Calculated properties

formula & space group & system & method & remark & result \\
\hline
YHSe$_{2}$ & - & atomically thin sheet & r2SCAN meta-GGA & - & electron affinity 4.06 eV \\
Ba$_{4}$Cd$_{2}$AsP$_{3}$ & Cm, monoclinic & - & GGA-PBEsol & - & volume 30.2 Å³/atom \\
YNi$_{2}$Ge & - & (10$\bar{1}$0) surface slab, thickness ≈ 10 Å, indices referred to the ordered cell & r2SCAN meta-GGA & - & density of states within about 0.2 eV of the Fermi level 0.622 states/eV per atom \\
Sr2AuCu3Sn4 & P-4m2 & - & HSE06 hybrid DFT & - & density of states within about 0.4 eV of the Fermi level 0.363 states/eV per atom \\
CsAsF4 & C2 & (100) surface, 19.0 Å film & r2SCAN-L & - & ionization energy 6.76 eV \\
Ca$_{4}$O$_{3}$F$_{2}$ & C2/m, monoclinic & Cl$_{\mathrm{O}}$ (6-fold site), 1 out of 9 & HSE06 hybrid DFT & - & lattice constant a 11.77 Å; lattice constant b 3.411 Å; lattice constant c 8.862 Å; mean distance from the doped site to its 6 nearest neighbours 2.761 Å; change in volume per atom 4.938 % \\
Nb$_{4}$Mo$_{8}$IrRh$_{3}$ & Cm, monoclinic & - & r2SCAN meta-GGA & - & density 10.75 g/cm³; mean distance to the nearest neighbour 2.572 Å; lattice constant a 10.05 Å; lattice constant b 10.02 Å; lattice constant c 7.077 Å; β of the conventional cell 134.7 ° \\
BaMo$_{6}$Te$_{8}$ & R$\bar{3}$, rhombohedral & Va$_{\mathrm{Mo}}^{0}$, 30-atom host supercell & MS-PBEl & doubtful: the average over energy may be far from the value at the Fermi level itself, and can even change the other way & density of states within about 0.4 eV of the Fermi level 0.371 states/eV per atom \\